First-principles data

crystal, system, method, remark, Zn–F bond length [Å], Zn-O bond length (min) [Å], length of the longest zinc–oxygen bond [Å], Zn–Cl bond length to the adsorbate [Å]
fluorinated wurtzite ZnO(10-10) (F coverage 11.9 nm⁻²), "surface Zn atom (bonded to F and 2 O, and to Cl of the adsorbate; 1.0 Å below the adsorbate-free surface's top heavy atom) beside reacted SiCl4 (split into Cl3Si (on O) and Cl (on Zn)), at a coverage of 0.75/nm²", r2SCAN+rVV10, "the surface is metastable, as it has a lower form; other products may be lower", 1.97, 2.07, 2.10, 2.30